TcCo5In2 (space group I4/mmm) by r²SCAN → calculated bandgap energy 0.00 eV
Nd₂CuTe₄ (space group P2₁) by HSE (remark: 4f levels left out) → calculated bandgap energy 0.00 eV